DFT results

HSE06-D3//r2SCAN+rVV10 predicts that CF4 on beta-Si3N4 (0001) having 6.0 OH/nm² plus 6.0 NH/nm² (molecular adsorption, coverage 0.67 nm⁻²) (remark: not checked against measurements; the surface is metastable, as it has a lower form) has an adsorption energy (negative if bound) of -0.18 eV.
RPBE + transition-state theory with a kT/h prefactor predicts that an Al dangling bond bonded to three N, close to the interface of Si3N4 on polar Al0.25Ga0.75N faces (0.7 Å into the Al0.25Ga0.75N from interface 1, the metal face, (0001), of Al0.25Ga0.75N against Si3N4, total charge 0, reaction: Al-H + H′2 → Al-H′ + HH′) (remark: one path at one site in one model; more than one step, with one saddle converged; not checked against measurements) has a log10 of the zero-point-corrected forward rate per second (at 125 °C) of 1.5, a log10 of the zero-point-corrected forward rate per second (at 400 °C) of 6.4, a log10 of the zero-point-corrected reverse rate per second (at 125 °C) of 1.5 and a log10 of the zero-point-corrected reverse rate per second (at 400 °C) of 6.4.
ωB97M-V//ωB97X-D3(BJ) gives the gas-phase dissociative ionization e⁻ + SnMe3(CH2SiMe3) → SnMe3 + CH2SiMe3⁺ (rearranged) + 2 e⁻ (remark: not checked against measurements) a thermochemical threshold energy at 0 K of 9.39 eV.
HSE06 hybrid DFT gives a-In-Ga-O (In:Ga = 2:1) containing an F_i defect (mean over 7 sites with 2 In + 1 Ga around the defect's anion, Fermi level at the conduction band minimum, against ½F2) (remark: a learned potential made the glass; not checked against measurements) a formation energy (charge -1) of -2.66 eV.